Computed values

tetragonal CaGa3 (space group I41/amd, no. 141) / r2SCAN+rVV10 / theoretical density 5.05 g/cc / energy above the convex hull of competing phases 2 meV/atom / cohesive energy of the solid 3.32 eV per atom / Fermi-level density of states 0.26 per eV per atom
tetragonal Ta2BeB2 (space group P4/mbm, no. 127) / r2SCAN / theoretical density 12.04 g/cc / cohesive energy of the solid 6.97 eV per atom / Fermi-level density of states 0.38 per eV per atom
rock salt MgSe (space group Fm-3m, no. 225) / r2SCAN / theoretical density 4.18 g/cc / energy above the convex hull of competing phases 11 meV/atom / cohesive energy of the solid 3.58 eV per atom [measured: density 4.21 g/cm³ (rock salt); MgSe (phase not stated): cohesive energy 662 kJ/mol, or 3.43 eV per atom (heats of formation)]
tetragonal Nb4CoSi (space group P4/mcc, no. 124) / r2SCAN / theoretical density 7.97 g/cc / energy above the convex hull of competing phases 25 meV/atom / cohesive energy of the solid 6.20 eV per atom / Fermi-level density of states 0.87 per eV per atom